lithium cobalt bromide (Li2CoBr4) (No. 10) was studied in r2SCAN+U, where its net spin moment equals 0.00 μ_B/atom.
quaternary Heusler GaNiFeMn was studied in DFT (r2SCAN), where its unscreened plasma frequency equals 3.74 eV, its Fermi velocity vF (rms) equals 3.70 ×10⁵ m/s, its bulk resistivity × electron mean free path equals 15.3 ×10⁻¹⁶ Ω m² and its current spin polarization equals 55 %.
intermetallic Ba6Pd2Ag (No. 162) was studied in DFT (r2SCAN) (remark: metallic, and in good metals electrons carry most of the heat), where its electronic thermal conductivity from the Wiedemann–Franz law at 300 K equals 16 W/mK, its Pugh's ductility index (B/G) equals 2.08, its P-wave velocity VP equals 2.50 km s⁻¹, its transverse elastic wave velocity vt equals 1.35 km s⁻¹, its mean acoustic wave velocity equals 1.51 km s⁻¹, its Debye temperature θD equals 124 K and its glass limit of κ_lat equals 0.22 W/mK.
ordered Cs0.875Na0.125Si (No. 205) was studied in hybrid DFT (HSE06), where its calculated direct gap Eg^dir equals 2.24 eV and its calculated band gap with SOC equals 2.14 eV.
Within hybrid DFT (HSE06), LaZnCl5 (C2/c) is found to have a calculated direct gap Eg^dir of 6.04 eV and a calculated band gap with SOC of 5.88 eV.
Within r2SCAN+rVV10, thallium yttrium tin chloride (TlYSn2Cl8) (No. 2) is found to have an occupation n_5p per Sn atom of 1.4, an occupation n_3p per Cl atom of 5.4 and an occupied Cl 3p band centre relative to the VBM of -2.35 eV.
Within DFT (r2SCAN), calcium gallium silicide (Ca2Ga3Si) (No. 25) is found to have a modulus of rigidity (G) of 46.5 GPa, a modulus of elasticity of 110 GPa, a Poisson's ratio of 0.19, a density of 3.96 g/cm^3, a bulk modulus B of 54.6 GPa and a universal anisotropy index A^U of 0.77.
intermetallic FeCo4 (No. 139) was studied in DFT (r2SCAN) (remark: metallic, and in good metals electrons carry most of the heat), where its Pugh's ductility index (B/G) equals 1.89, its P-wave velocity VP equals 6.28 km s⁻¹, its transverse elastic wave velocity vt equals 3.50 km s⁻¹, its mean acoustic wave velocity equals 3.90 km s⁻¹, its Debye temperature θD equals 519 K and its glass limit of κ_lat equals 1.5 W/mK.